{"formula": "amorphous InGaZnO4", "case": "Zn atom (bonded to 4 O; 3.98 Å from the defect) at an O vacancy holding two H (charge 0; as two H on metals; the missing O was bonded to 2 Ga and 1 Zn; nearest metals Ga at 1.7 Å, Ga at 1.9 Å, Zn at 2.0 Å, Zn at 3.8 Å and In at 3.9 Å)", "xc": "r2SCAN", "remark": "not checked against measurements; a learned potential made the glass; with the core hole its sign may differ", "ΔEB(Zn 1s, initial state) with respect to the pristine-film Zn average [eV]": -0.18, "initial-state Zn 1s core-level binding energy shift relative to the same atom in the defect-free structure [eV]": -0.06}